DFT results

scission of surface-bound CCHCC into surface-bound CHC and C2 on Ir(211)
functional: rev-vdW-DF2
C-C distance in the transition state (breaking bond): 2.03 Å
magnitude of the transition state's imaginary frequency (rigid slab): 439 cm-1
net Bader charge on the adsorbate in the transition state: -0.93 e
zero-point correction to the forward barrier: -0.10 eV

hydroxylated m-HfO2(-111) with terminal and bridging OH coverages of 2.3 and 2.3 nm⁻², C atom (in C5HF6O2; bonded to H and 2 C) of reacted hexafluoroacetylacetone (enol) (split into C5HF6O2 (on Hf) and H (on O)), at a coverage of 0.76/nm²
functional: HSE06 ΔSCF on r²SCAN+rVV10 geometries
remark: its lab check passed, but had no case like this; other products may be lower
core-level C 1s binding energy (from the vacuum level of the adsorbate-free surface, calibrated to one measured line): 290.15 eV

the hcp Ru(0001) / 1 atomic plane of hcp Ti(0001) / hcp Ru(0001) junction, listed from the bottom up, matched at 16:13:16 surface cells, strained by up to 1.5%, each crystal's close-packed rows turned from the last one's by 14° then 14°
functional: LAK + Landauer transport
remark: the same calculation in r2SCAN missed its lab check on sharp joins of pure metals; an idealized interface
specific resistance: 0.910 fΩ m²
mean electron reflection probability: 60.5 %
Landauer conductance per area: 0.6654 ×10¹⁵ S/m²

gaseous RhO, name: rhodium monoxide
functional: ωB97M-V//ωB97X-D3(BJ)
remark: the doublet is spin-contaminated, so the true gap may differ much
electronic energy of the doublet relative to the quartet: 0.35 eV

cubic diamond (carbon), substitutional technetium (TcC), lowest-energy configuration for each charge state
functional: HSE06
transition level above the valence band top at a hydrostatic volume change of -1.5% (+1/0): 1.187 eV
transition level above the valence band top at a hydrostatic volume change of +1.5% (+1/0): 1.193 eV
transition level above the valence band top at -2% biaxial strain in the (001) plane in the most favourable orientation (+1/0): 0.942 eV
transition level above the valence band top at +2% biaxial strain in the (001) plane in the most favourable orientation (+1/0): 0.897 eV
transition level above the valence band top at -1% strain under uniaxial stress along [110] in the most favourable orientation (+1/0): 1.112 eV
transition level above the valence band top at +1% strain under uniaxial stress along [110] in the most favourable orientation (+1/0): 1.120 eV

surface formed by adsorbing HBr on bare MgO(100) at an areal density of 8.5 nm⁻², reaction HBr(g) → HBr(surface, split or whole), 1.41 nm² surface cell
functional: (RPA+rSE)@PBEsol//r²SCAN+rVV10
remark: not checked against measurements; a rebuilt layer, which a real surface needn't reach
mean reaction energy (from zero up to this coverage): -1.16 eV

N at the Rh Σ3 (111)[1-10] symmetric tilt GB (fcc), one impurity atom per 0.75 nm²
functional: PBEsol
remark: the same calculation in r2SCAN missed its lab check
segregation energy from an interstitial site in bulk Rh (negative if bound) (most stable site): -0.01 eV

an SnS-type monolayer of SnTe, at -2% biaxial strain, relaxed from a polar start
functional: LDA
remark: not checked against measurements; it has no polar well
lattice constant along the armchair axis: 4.347 Å
lattice constant along the zigzag axis: 4.347 Å
thickness between its outer atomic planes: 3.19 Å
polar displacement of the metals along the armchair axis: 0.000 Å
2D stress along the armchair axis (positive if tensile): -1.82 N/m
2D stress along the zigzag axis (positive if tensile): -1.82 N/m

a-InGaZnO4 at a low density of 5.53 g/cm³, mean spectrum of 8 random O atoms, no defects, quench #1, broadening = 1 eV, energy calibrated to expt. ZnO peak
functional: r²SCAN with half a core hole
remark: such values missed their lab check; a learned potential made the glass
onset of the O K-edge absorption (where the cross-section reaches 0.25 Mb): 531.60 eV
centroid of the O K-edge absorption (over 528 to 548 eV): 538.63 eV
peak energy of the O K-edge absorption (1st of 2 peaks): 534.6 eV
peak energy of the O K-edge absorption (2nd of 2 peaks): 538.9 eV

free-standing (211) slab of antipolar orthorhombic (Pbca) Hf0.5Zr0.5O2 with 5 cation layers, indices defined for lattice constants 10.0, 5.2, 5.1 Å, hafnium and zirconium occupying alternate planes, double-sided adsorption with 8 H2O per side in a 90 Å² cell
functional: r²SCAN+rVV10
remark: not checked against measurements; some molecules are loosely bound and turn easily; sensitive to the arrangement of H
mean bond length in cation layer 1 (counted from the face with the higher vacuum level): 2.138 Å
mean bond length in cation layer 2 (counted from the face with the higher vacuum level): 2.142 Å
mean bond length in cation layer 3 (counted from the face with the higher vacuum level): 2.142 Å
mean bond length in cation layer 4 (counted from the face with the higher vacuum level): 2.141 Å
mean bond length in cation layer 5 (counted from the face with the higher vacuum level): 2.145 Å

amorphous In-Ga-Zn-O (In:Ga:Zn = 3:1:2), O atom (of a hydroxyl; neighbours In at 2.21 Å (which has 6 O), In at 2.21 Å (5 O), In at 2.21 Å (6 O); H at 0.999 Å; 1.0 Å from the defect) at interstitial H (charge +1; as a hydroxyl; nearest metals Ga at 2.4 Å, In at 2.6 Å, In at 2.6 Å, Zn at 2.7 Å and In at 2.8 Å)
functional: r²SCAN with a full core hole
remark: such values missed their lab check; a learned potential made the glass
shift of the onset of the O K-edge absorption (relative to the same atom without the defect): 2.16 eV
shift of the centroid of the O K-edge absorption (relative to the same atom without the defect): 1.17 eV

c-silicon, substitutional boron (BSi), charge -1, atom: Si with 1 B at 2.08 Å and 3 Si at 2.39 Å, 2.1 Å from the defect
functional: r²SCAN ΔSCF
remark: such values missed their lab check; one k-point can split like atoms by about 0.3 eV; the frozen core may make Si's shifts 10 to 20% too large
core-level Si 2p binding-energy shift (relative to the perfect crystal): -0.32 eV
initial-state part of the Si 2p shift (relative to the perfect crystal): -0.33 eV
final-state (screening) part of the Si 2p shift (relative to the perfect crystal): 0.01 eV

F dopant at the O site of amorphous In-Zn-O with cation ratio In:Zn = 1:1, at an O site originally bonded to Zn at 1.96 Å, In at 2.09 Å, In at 2.14 Å, Zn at 2.22 Å, Fermi level at the conduction band minimum, against ½F2 and ½O2
functional: HSE06
remark: a learned potential made the glass; not checked against measurements; one site in one model; includes a lasting rearrangement of the glass
formation energy (charge -1): 0.97 eV

the gas-phase dissociation MoMe⁻ → Mo⁻ + CH3
functional: ωB97M-V//ωB97X-D3(BJ)
remark: not checked against measurements
dissociation energy at 0 K: 2.04 eV

decomposition of adsorbed cyclic CH(SiH)CHCHCHCH to adsorbed cyclopentadienyl and adsorbed SiH on the silicon-terminated (011) surface of RhSi in the MnP structure (axes ordered b < a < c)
functional: harmonic transition-state theory on rev-vdW-DF2
remark: this method missed its lab check on barriers
log10 of the forward rate constant in s⁻¹ (200 °C): 6.5
log10 of the forward rate constant in s⁻¹ (300 °C): 7.7
log10 of the forward rate constant in s⁻¹ (400 °C): 8.5
log10 of the backward rate constant in s⁻¹ (300 °C, per site at unit coverages): 10.5

1T-HfS2 in P-3m1, Sn on S's site, in the growth that favours it most, with chemical potentials relative to the elements of 0 eV for Sn and -1.85 eV for S
functional: r²SCAN+rVV10 with HSE06 band edges
remark: not checked against measurements
formation energy with Fermi level at valence band top (charge +3): -1.11 eV

titanium carbide (TiC) in No. 225, H bound to the Ti vacancy, H adjacent to 5 Ti, host C shifted off the regular sites, incl. vacancy formation, μ_H from H2(g), μ_Ti from pure Ti
functional: r2SCAN
remark: not checked against measurements
solution energy (without zero-point energy): 5.66 eV
solution energy (with zero-point energy): 5.69 eV

reaction 2 Zn(C2H5)2(g) + MoO2I2(g) → Mo(s) + 2 Zn(C2H5)I(g) + C2H4(g) + 2 CO(g) + 3 H2(g)
functional: rev-vdW-DF2
remark: this method missed its lab check, putting depositions too far uphill
electronic reaction energy: 3.11 eV
reaction free energy with each gas at 1 bar (200 °C): -0.75 eV
reaction free energy with each gas at 1 bar (300 °C): -1.41 eV
reaction free energy with each gas at 1 bar (400 °C): -2.07 eV

orthorhombic Pca2_1 HfO2 with La and Y on 6.25% and 6.25% of the cation sites and compensating V_O on 3.12% of the O sites, fully relaxed, one Hf28La2Y2O62 SQS, lowest unconstrained polarization switching pathway found for 32 f.u.
functional: HSE06 on r²SCAN+rVV10 geometries
calculated band gap (at the transition state): 5.5 eV

gas-phase electron-impact dissociative ionization Si(NC4H8) + e⁻ → NC4H8⁺ (rearranged) + Si + 2e⁻, ligand: pyrrolidino
functional: B2GP-PLYP-D3(BJ)//ωB97X-D3(BJ)
remark: not checked against measurements
thermochemical threshold energy at 0 K: 9.08 eV

bare C54-TiSi2(001), C atom (in C2H6In; bonded to 3 H and In, and to Ti of the surface) of reacted InMe3 (split into C2H6In (on Si and Ti) and CH3 (on Si)), coverage 0.64 per nm²
functional: RPBE ΔSCF on r²SCAN+rVV10 geometries
remark: its lab check passed, but had no case like this; the thin slab distorts; the surface is metastable, as it has a lower form; other products may be lower
core-level C 1s binding energy (from the Fermi level, calibrated to one measured line): 283.95 eV

amorphous In-Ga-Zn-O (In:Ga:Zn = 2:1:2), O atom (neighbours Zn at 1.88 Å (which has 4 O), Zn at 2.01 Å (4 O), In at 2.16 Å (4 O), In at 2.21 Å (5 O); 3.21 Å from the defect) at an O vacancy (charge +1; the missing O was bonded to 1 In, 1 Ga and 1 Zn; nearest metals In at 2.1 Å, Zn at 2.2 Å, Ga at 2.5 Å, Zn at 3.4 Å and Zn at 3.5 Å)
functional: r2SCAN
remark: a learned potential made the glass; it may ionize in a larger cell; this form is never the stable one in HSE06
net s spin on the atom (in its PAW sphere): 0.008 electrons
net p spin on the atom (in its PAW sphere): 0.045 electrons

Cl-loss channel forming SiBr3⁻ in DEA to gaseous SiClBr3
functional: ωB97M-V//ωB97X-D3(BJ)
remark: not checked against measurements
thermochemical threshold energy at 0 K: 1.35 eV

Si0.5Ge0.5(100)-(2×1), with one Cl on each dimer atom, etch step (*Ge)(*Si)SiCl2 + HCl(g) → (*Si)SiCl3 + *GeH (HCl breaking the Si-Ge back bond; once the site has reacted with 1 HCl), 1.22 nm² surface cell
functional: r²SCAN+rVV10
remark: not checked against measurements; includes the strain of a crowded layer; one random arrangement of the alloy; other bonds change too
reaction energy (from the separated reactants to the product): 0.68 eV